Crystal & System & Theory & Remark & Δn$_s$ in the atomic sphere relative to the same atom without the defect \\
\hline
amorphous InGaZnO$_4$ (a-InGaZnO$_4$) & In atom (with a share of the trapped electrons; neighbours O at 2.07, 2.17 and 2.19 Å; nearest metal Ga at 2.66 Å; 1.62 Å from the defect) at an O vacancy (charge 0; the missing O was bonded to 1 In, 1 Ga and 1 Zn; nearest metals In at 1.6 Å, Ga at 1.7 Å, Zn at 2.2 Å, Zn at 3.0 Å and Ga at 3.6 Å) & r2SCAN meta-GGA & a learned potential made the glass & 0.12 \\